Calculated properties

crystal & theory & remark & Cahill-Pohl minimum thermal conductivity at 300 K [W/(m K)] & Cahill-Pohl minimum thermal conductivity at high temperature [W/(m K)] & longitudinal speed of sound [km/s] & transverse speed of sound [km/s] \\
\hline
amorphous In42Sn40W18 oxide & r2SCAN+rVV10 & a learned potential made the glass & 0.85 & 0.93 & 4.61 & 2.40 \\